Calculated properties

Task: estimate the r2SCAN result for ZnHOF (R3m) (starting from the monoclinic Cm structure).
Answer: lowest zone-centre optic mode frequency (negative when imaginary) 163.6 cm⁻¹, ε_∞ (isotropic average) 2.576 and n_∞ (orientational average) 1.605

Q: What does SOGGA give for AgHg2GaSe4 (I-42m)?
A: The lowest zone-centre optic mode frequency (negative when imaginary) is 19.85 cm⁻¹.

Q: What does optPBE-vdW give for MgHfCuZn (F-43m)?
A: The lowest zone-centre optic mode frequency (negative when imaginary) is 127.0 cm⁻¹.

Q: What does HSE06 give for LaCo2B2 (I4/mmm) (-3% biaxial strain in the (001) plane, other dimensions held)?
A: The lowest zone-centre optic mode frequency (negative when imaginary) is 133.4 cm⁻¹.

Task: estimate the PBEsol result for PtAu4 (I4/m) (under biaxial strain of +1.5% in the (100) plane, other dimensions fixed).
Answer: lowest zone-centre optic mode frequency (negative when imaginary) 74.84 cm⁻¹

Task: estimate the r2SCAN+rVV10 result for ReNCl4 (I4) (at 4 GPa).
Answer: lowest zone-centre optic mode frequency (negative when imaginary) 139.9 cm⁻¹

Q: What does r2SCAN give for In2Ga3BAs6 (Pmm2)?
A: The lowest zone-centre optic mode frequency (negative when imaginary) is 41.11 cm⁻¹.

Q: What does r2SCAN give for ordered Zn0.5Hg0.5Te (P3m1) (under biaxial strain of +1.5% in the (11-20) plane)?
A: The lowest zone-centre optic mode frequency (negative when imaginary) is 18.33 cm⁻¹.

Task: estimate the GFN1-xTB (tight binding) result for InGa2P2As (I-4m2).
Answer: lowest zone-centre optic mode frequency (negative when imaginary) 61.68 cm⁻¹

Task: estimate the PBEsol result for CaPtCu4 (P-6m2).
Answer: lowest zone-centre optic mode frequency (negative when imaginary) 99.28 cm⁻¹, ρ_ab (phonon-limited, 300 K) 8.470 μΩ·cm, phonon-induced electrical resistivity in the c direction at room temperature 7.085 μΩ·cm, electron-phonon interaction constant lambda 0.172 and electron mean free path at room temperature 19.67 nm

Q: What does r2SCAN+D3(BJ) give for RbNa2SbO4 (I-42m) (under biaxial strain of +3% in the (001) plane, other dimensions fixed)?
A: The lowest zone-centre optic mode frequency (negative when imaginary) is 97.81 cm⁻¹, the ε_∞ (isotropic average) is 2.680, the n_∞ (orientational average) is 1.637 and the linear birefringence (e-ray index minus o-ray index) is 0.015.

Q: What does r2SCAN give for CaFe2As2 (P-3m1) (remark: not the ground state)?
A: The lowest zone-centre optic mode frequency (negative when imaginary) is 97.53 cm⁻¹.